crystal & space group & system & functional & volume [Å³/atom] \\
\hline
MgTlO6I & P312 & pressurized to 12 GPa & r2SCAN+rVV10 & 11.1 \\
ordered Al0.5Ga0.5Te & Cm & - & r2SCAN+D3(BJ) & 31.0 \\
ordered Hf0.75Zr0.25 & P-6m2 & - & GGA-PBEsol & 21.8 \\
Ga3SiCN3 & Pm & - & GGA-PBEsol & 11.0 \\